DFT results

Crystal; Case; Method; Remark; Result
silanol-terminated α-quartz SiO2(0001) slab (geminal SiOH: 9.7 nm⁻²); intact adsorbed ZrCl4, 0.70 nm⁻² coverage; r²SCAN on r²SCAN+rVV10 geometries; -; shift of the vacuum level by the adsorbate (relative to the adsorbate-free surface) 0.74 eV
RhF6 adsorbed on the Al/Rh-terminated RhAl(110) surface; -; optB88-vdW//rev-vdW-DF2; "the same calculation in rev-vdW-DF2 missed its lab check on binding energies; some starts fell apart, so it may be short-lived"; "harmonic free energy of adsorption at 10 Pa (200 °C) -4.58 eV; harmonic free energy of adsorption at 10 Pa (300 °C) -4.35 eV; harmonic free energy of adsorption at 10 Pa (400 °C) -4.12 eV"
Si; Al substitutional paired with a N substitutional, charge -1, spin 1/2, about Cs symmetry, nucleus: Si with 4 Si at 2.35 to 2.36 Å, 3.75 Å from the atom with the most spin, mean of 2 alike; HSE; -; "net spin on the atom (in its Voronoi cell) 0.036 electrons; net s spin on the atom (in its PAW sphere) 0.004 electrons; net p spin on the atom (in its PAW sphere) 0.010 electrons; net d spin on the atom (in its PAW sphere) 0.002 electrons"
InGaZnO4 with an amorphous structure; "In atom (bonded to 6 O; 3.07 Å from the defect) at interstitial H (charge -1; as H on metal; nearest metals Ga at 1.6 Å, In at 2.5 Å, In at 2.8 Å, In at 3.1 Å and Ga at 3.2 Å)"; r²SCAN; "such values missed their lab check, which had only other elements; a learned potential made the glass; usually not the lowest form at this charge"; "quadrupole coupling C_Q of ¹¹⁵In 184 MHz; field-gradient asymmetry η 0.77"
cubic diamond (C); native C interstitial, charge +1, spin 1/2, about D2 symmetry, nucleus: C with 4 C at 1.51 to 1.55 Å, 2.19 Å from the atom with the most spin, mean of 4 alike; HSE; -; "principal ¹³C hyperfine value (smallest in size) 8.85 MHz; principal ¹³C hyperfine value (middle in size) 9.34 MHz; principal ¹³C hyperfine value (largest in size) 11.6 MHz; core-polarization part of the isotropic ¹³C hyperfine coupling 0.28 MHz"
amorphous Al2O3 with 7.2 OH per nm²; inhibitor layer of trichloro(propyl)silane (bound by Si(nPr)Cl3 + H* → SiC3H7Cl2* + HCl), 1.11 nm² cell; r²SCAN+rVV10; "this method missed its lab check on layers' densities and losses; one patch of a glass that a learned potential made; the slab has a lower form"; "reaction energy per added molecule (from 0 to 0.9 per nm²) -1.09 eV; reaction energy per added molecule (from 0.9 to 1.8 per nm²) -1.05 eV; reaction energy per added molecule (from 1.8 to 2.7 per nm²) -0.71 eV; reaction energy per added molecule (from 2.7 to 3.6 per nm²) 0.13 eV"
bare monoclinic HfO2(-111); "etch step *HfBr + HBr(g) → *HfBr-Br + H (on 1 O) (HBr splitting its H-Br bond; once the site has reacted with 1 HBr), 1.31 nm² cell"; rev-vdW-DF2//r²SCAN+rVV10; "not checked against measurements; the product isn't quite the equation's; the saddle may be that of another motion"; reverse barrier (from an intermediate) 0.57 eV
shorted metal-ferroelectric-metal structure of Pca2_1 Hf0.5Zr0.5O2(001) with Ir(111) as top and bottom electrodes; 8 cation planes thick, ordered alloy, fcc Ir strained to fit the film, abrupt single-domain model, polarization counted from cubic fluorite, at the interface that the polarization points toward; r²SCAN+rVV10; "not checked against measurements; the electrode is strained by up to 6.7%; the film reconstructed here"; "areal density of contacts from the film's Hf to the electrode's Ir 13.9 per nm²; shortest length of contacts from the film's Hf to the electrode's Ir 2.78 Å; mean length of contacts from the film's Hf to the electrode's Ir 3.17 Å"
Cl-covered Cu(111) at a coverage of 6.1 Cl atoms/nm², starting from the clean surface; reaction Cl(g) → Cl(surface), surface unit cell of 0.66 nm²; rev-vdW-DF2//r²SCAN+rVV10; r2SCAN+rVV10 missed its lab check; mean reaction energy (from zero up to this coverage) -3.38 eV
layered hexagonal (held flat) AlN with In on 16.7% of the cation sites; clamped to the wurtzite phase's (0001) plane at -2% biaxial strain, one quasi-random Al40In8N48 cell; DFT-LDA; not checked against measurements; energy relative to the wurtzite film 652.5 meV per formula unit
splitting of CCHC(C)CHCCHC* into co-products CCHC(C)CHC* and CHC* on the (10-11) face of ruthenium; -; optB88-vdW//rev-vdW-DF2; the same calculation in rev-vdW-DF2 missed its lab check; activation barrier from the adsorbed reactant 1.00 eV
amorphous indium gallium zinc oxide with an atomic ratio of In:Ga:Zn = 1:1:2; "O atom (bonded to 1 In, 1 Ga and 2 Zn; 3.93 Å from the defect) at an O vacancy holding one H (charge +1; as H on metal; the missing O was bonded to 1 In, 1 Ga and 2 Zn; nearest metals Zn at 1.6 Å, In at 2.0 Å, Ga at 2.5 Å, Zn at 3.1 Å and Zn at 3.3 Å)"; r²SCAN; "not checked against measurements; a learned potential made the glass; includes a lasting rearrangement of the glass; without the cell's charged background, about 0.2 eV higher per unit of positive charge; with the core hole its sign may differ"; "initial-state O 1s binding-energy shift (relative to its element's mean in the defect-free film) -0.06 eV; initial-state O 1s binding-energy shift (relative to the same atom without the defect) 0.05 eV"